Calculated properties

With DFT (PBEsol), we obtain for kotulskite (PdTe) (relaxed using the r2SCAN functional) a ρλ along the a axis at constant λ of 13.6 ×10⁻¹⁶ Ω m², a ρλ along the c axis at constant λ of 7.57 ×10⁻¹⁶ Ω m² and a resistivity-mean free path product ρλ in the constant-λ approximation (from the orientationally averaged conductivity) of 10.7 ×10⁻¹⁶ Ω m².
With LAK, we obtain for SrZn₁₁ (space group I4₁/amd, #141) (relaxed using the r2SCAN functional) a ρλ along the a axis at constant λ of 23.3 ×10⁻¹⁶ Ω m², a ρλ along the c axis at constant λ of 27.5 ×10⁻¹⁶ Ω m² and a resistivity-mean free path product ρλ in the constant-λ approximation (from the orientationally averaged conductivity) of 24.5 ×10⁻¹⁶ Ω m².
With LAK, we obtain for YMgCu₄ (space group F4̄3m, #216) (remark: not checked against measurements) a ρ₀λ product (constant mean free path approximation) of 13.3 ×10⁻¹⁶ Ω m².
Calculations on BaCu₂Ga (space group R3̄m, #166) (relaxed using the r2SCAN functional) with DFT (r2SCAN) yield a ρλ along the a axis at constant λ of 10.6 ×10⁻¹⁶ Ω m², a ρλ along the c axis at constant λ of 50.5 ×10⁻¹⁶ Ω m² and a resistivity-mean free path product ρλ in the constant-λ approximation (from the orientationally averaged conductivity) of 14.4 ×10⁻¹⁶ Ω m².
With r²SCAN+SOC, we obtain for NbRu (space group P4/mmm, #123) (relaxed using the r2SCAN functional) (remark: the lattice has imaginary phonons at 295 K in one or more functionals) a ρλ along the a axis at constant λ of 5.89 ×10⁻¹⁶ Ω m², a ρλ along the c axis at constant λ of 4.69 ×10⁻¹⁶ Ω m² and a resistivity-mean free path product ρλ in the constant-λ approximation (from the orientationally averaged conductivity) of 5.43 ×10⁻¹⁶ Ω m².
With hybrid DFT (HSE06), we obtain for ScRhGe (space group Pnma, #62) (after r2SCAN structural relaxation, unit cell with b < a < c) a ρλ along the a axis at constant λ of 45.9 ×10⁻¹⁶ Ω m², a b-axis ρ₀λ figure of merit in the constant-mean-free-path approximation of 27.5 ×10⁻¹⁶ Ω m², a ρλ along the c axis at constant λ of 34.5 ×10⁻¹⁶ Ω m² and a resistivity-mean free path product ρλ in the constant-λ approximation (from the orientationally averaged conductivity) of 34.4 ×10⁻¹⁶ Ω m².
Calculations on hexagonal Laves phase ScOs₂ (relaxed using the r2SCAN functional) with LAK yield a ρλ along the a axis at constant λ of 17.6 ×10⁻¹⁶ Ω m², a ρλ along the c axis at constant λ of 6.23 ×10⁻¹⁶ Ω m² and a resistivity-mean free path product ρλ in the constant-λ approximation (from the orientationally averaged conductivity) of 10.9 ×10⁻¹⁶ Ω m².
With DFT (PBEsol), we obtain for MgPt₅P (space group P4/mmm, #123) (relaxed using the r2SCAN functional) a ρλ along the a axis at constant λ of 15.1 ×10⁻¹⁶ Ω m², a ρλ along the c axis at constant λ of 14.7 ×10⁻¹⁶ Ω m² and a resistivity-mean free path product ρλ in the constant-λ approximation (from the orientationally averaged conductivity) of 15.0 ×10⁻¹⁶ Ω m².
With DFT (r2SCAN), we obtain for MoAs₂ (space group C2/m, #12) (crystal structure from r²SCAN, cell edges b, c, a in order of increasing length) a resistivity-mean free path product ρλ in the constant-λ approximation (from the orientationally averaged conductivity) of 26.8 ×10⁻¹⁶ Ω m².
With LAK, we obtain for Rh₈Zn₅B₄ (space group Cmmm, #65) (r²SCAN meta-GGA geometry, axes labelled b, a, c from longest to shortest) a ρλ along the a axis at constant λ of 20.5 ×10⁻¹⁶ Ω m², a b-axis ρ₀λ figure of merit in the constant-mean-free-path approximation of 33.3 ×10⁻¹⁶ Ω m², a ρλ along the c axis at constant λ of 12.0 ×10⁻¹⁶ Ω m² and a resistivity-mean free path product ρλ in the constant-λ approximation (from the orientationally averaged conductivity) of 18.5 ×10⁻¹⁶ Ω m².
With LAK, we obtain for Hf₂SnC MAX phase (relaxed using the r2SCAN functional) a ρλ along the a axis at constant λ of 11.8 ×10⁻¹⁶ Ω m², a ρλ along the c axis at constant λ of 20.4 ×10⁻¹⁶ Ω m² and a resistivity-mean free path product ρλ in the constant-λ approximation (from the orientationally averaged conductivity) of 13.7 ×10⁻¹⁶ Ω m².
Calculations on BaZnPb (space group P6₃/mmc, #194) (relaxed using the r2SCAN functional) with hybrid DFT (HSE06) (remark: its Fermi surface is small, so slight doping could change this greatly) yield a ρλ along the a axis at constant λ of 147 ×10⁻¹⁶ Ω m², a ρλ along the c axis at constant λ of 387 ×10⁻¹⁶ Ω m² and a resistivity-mean free path product ρλ in the constant-λ approximation (from the orientationally averaged conductivity) of 185 ×10⁻¹⁶ Ω m².
Calculations on Ni₅Ge₃ (space group C2/c, #15) (crystal structure from r²SCAN, lattice constants ordered c < b < a) with DFT (r2SCAN) yield a resistivity-mean free path product ρλ in the constant-λ approximation (from the orientationally averaged conductivity) of 13.9 ×10⁻¹⁶ Ω m².
With DFT (PBEsol), we obtain for LaAu (space group Cmcm, #63) (r²SCAN meta-GGA geometry, axes labelled b, c, a from longest to shortest) a ρλ along the a axis at constant λ of 15.3 ×10⁻¹⁶ Ω m², a b-axis ρ₀λ figure of merit in the constant-mean-free-path approximation of 16.3 ×10⁻¹⁶ Ω m², a ρλ along the c axis at constant λ of 17.2 ×10⁻¹⁶ Ω m² and a resistivity-mean free path product ρλ in the constant-λ approximation (from the orientationally averaged conductivity) of 16.2 ×10⁻¹⁶ Ω m².
Calculations on B2 RuGa (relaxed using the r2SCAN functional) with hybrid DFT (HSE06) yield a ρ₀λ product (constant mean free path approximation) of 6.19 ×10⁻¹⁶ Ω m².
Calculations on Rb₂Hg₇ (space group P3̄m1, #164) (relaxed using the r2SCAN functional) with LAK yield a ρλ along the a axis at constant λ of 33.0 ×10⁻¹⁶ Ω m², a ρλ along the c axis at constant λ of 29.4 ×10⁻¹⁶ Ω m² and a resistivity-mean free path product ρλ in the constant-λ approximation (from the orientationally averaged conductivity) of 31.7 ×10⁻¹⁶ Ω m².
With r²SCAN+SOC, we obtain for Nb5GaSn2 (space group I4/mcm) (r2SCAN structure) a ρλ along the a axis at constant λ of 30.0 ×10⁻¹⁶ Ω m², a ρλ along the c axis at constant λ of 16.4 ×10⁻¹⁶ Ω m² and a resistivity-mean free path product ρλ in the constant-λ approximation (from the orientationally averaged conductivity) of 23.5 ×10⁻¹⁶ Ω m².
Calculations on LaPd₃S₄ (space group Pm3̄n, #223) (relaxed using the r2SCAN functional) with hybrid DFT (HSE06) yield a ρ₀λ product (constant mean free path approximation) of 29.6 ×10⁻¹⁶ Ω m².
Calculations on YNi₂Si₂ (space group I4/mmm, #139) with DFT (r2SCAN) (remark: not checked against measurements) yield a ρλ along the a axis at constant λ of 11.7 ×10⁻¹⁶ Ω m², a ρλ along the c axis at constant λ of 8.40 ×10⁻¹⁶ Ω m² and a ρλ averaged over directions at constant λ of 10.3 ×10⁻¹⁶ Ω m².
Calculations on La₇Ni₁₆ (space group I4̄2m, #121) (relaxed using the r2SCAN functional) with DFT (PBEsol) yield a ρλ along the a axis at constant λ of 33.2 ×10⁻¹⁶ Ω m², a ρλ along the c axis at constant λ of 31.7 ×10⁻¹⁶ Ω m² and a resistivity-mean free path product ρλ in the constant-λ approximation (from the orientationally averaged conductivity) of 32.7 ×10⁻¹⁶ Ω m².
Calculations on Pt₁₃In₉ (space group C2/m, #12) (crystal structure from r²SCAN, cell edges b, c, a in order of increasing length) with DFT (r2SCAN) yield a resistivity-mean free path product ρλ in the constant-λ approximation (from the orientationally averaged conductivity) of 22.2 ×10⁻¹⁶ Ω m².
Calculations on IrCuB (space group Fdd2, #43) (r²SCAN meta-GGA geometry, axes labelled b, a, c from longest to shortest) with DFT (r2SCAN) yield a ρλ along the a axis at constant λ of 47.1 ×10⁻¹⁶ Ω m², a b-axis ρ₀λ figure of merit in the constant-mean-free-path approximation of 37.6 ×10⁻¹⁶ Ω m², a ρλ along the c axis at constant λ of 31.9 ×10⁻¹⁶ Ω m² and a resistivity-mean free path product ρλ in the constant-λ approximation (from the orientationally averaged conductivity) of 37.9 ×10⁻¹⁶ Ω m².
Calculations on CuBe (space group Pm-3m) with DFT (r2SCAN) (remark: not checked against measurements) yield a ρ₀λ product (constant mean free path approximation) of 6.35 ×10⁻¹⁶ Ω m².
Calculations on HfCo3B2 (space group P6/mmm) (r2SCAN structure) with r²SCAN+SOC (remark: the lattice has imaginary phonons at 295 K in one or more functionals) yield a ρλ along the a axis at constant λ of 23.6 ×10⁻¹⁶ Ω m², a ρλ along the c axis at constant λ of 6.02 ×10⁻¹⁶ Ω m² and a resistivity-mean free path product ρλ in the constant-λ approximation (from the orientationally averaged conductivity) of 12.0 ×10⁻¹⁶ Ω m².